Computed values

crystal & space group & system & method & ⁶⁹Ga quadrupolar coupling constant C_Q [MHz] & spin density integrated over the atom's Voronoi cell [electrons] \\
\hline
wurtzite GaN & P63mc & indium-vacancy pair (In_Ga–V_N), charge +2, spin 1/2, about Cs symmetry, nucleus: Ga with 4 N at 1.92 to 2.01 Å, 5.19 Å from the atom with the most spin & PBEsol on HSE06 geometries & 19.0 & 0.004 \\
β-Ga2O3 & C2/m & calcium-lithium pair (Ca_Ga–Li_Ga), charge 0, spin 1/2, on the Ga site with 4 O at a mean 1.84 Å and the Ga site with 6 O at a mean 2.00 Å, about C1 symmetry, nucleus: Ga with 4 O at 1.79 to 2.00 Å, 2.77 Å from the atom with the most spin & r2SCAN on HSE06 geometries & 56.5 & -0.002 \\